First-principles data

crystal; case; theory; remark; result
SiO2(101) surface (α-cristobalite) bearing 4.9 OH/nm² as single silanols; "reaction O-WF5* + Si2H6 → O-WHF4* + SiH2(SiH3)F (ligand swap with a co-reactant; following O-H* + WF6 → O-WF5* + HF; the grafted W is bonded to one O of the surface), slab model with a 1.63 nm² lateral cell"; r2SCAN+rVV10; not checked against measurements; "E_ads before reaction (negative = bound) -0.38 eV; energy change on going from the separated reactants to the separated products 0.53 eV; ΔE_rxn from the separated reactants to the separated products, at the most favourable site found 0.46 eV; energy of the adsorbed products relative to the separated reactants, before desorption 0.09 eV; energy of desorption of the gaseous product 0.44 eV"
amorphous InGaZnO4 with a low mass density of 4.75 g cm⁻³; "In atom (bonded to 6 O; 2.71 Å from the defect) at an O vacancy holding two H (charge +2; as one H on metal and a hydroxyl; the missing O was bonded to 1 In, 1 Ga and 1 Zn; nearest metals Ga at 1.8 Å, In at 2.1 Å, Zn at 2.6 Å, Ga at 3.1 Å and Zn at 3.8 Å)"; DFT (r2SCAN); "such values missed their lab check, which had only other elements; a learned potential made the glass"; "indium-115 quadrupolar coupling C_Q -230 MHz; electric field gradient asymmetry parameter 0.22"